Calculated properties

With HSE06 hybrid DFT, we obtain for a tellurium-on-oxygen substitution (TeO) in monoclinic hafnium oxide (P21/c) (charge -1, spin 1/2, on the O site with 3 Hf at a mean 2.08 Å, about C1 symmetry, nucleus: Hf with 6 O at 2.10 to 2.24 Å and 1 Te at 2.58 Å, with the most spin) a ∫(ρ↑ − ρ↓) dV over the atom's Voronoi cell of 0.363 electrons, a site-projected net spin of s character (PAW sphere) of 0.002 electrons, a PAW-sphere p spin population of the atom of 0.003 electrons and a d-projected spin magnetization within the atom's PAW sphere of 0.327 electrons.
Calculations on a defect pair of a fluorine interstitial and a vanadium-on-silicon substitution in 4H-silicon carbide (4H polytype, charge -2, spin 1, on the hexagonal site of Si, about Cs symmetry, nucleus: Si with 4 C at 1.84 to 1.89 Å, 3.08 Å from the atom with the most spin, mean of 3 alike) with r²SCAN on HSE06 geometries yield a ∫(ρ↑ − ρ↓) dV over the atom's Voronoi cell of 0.013 electrons.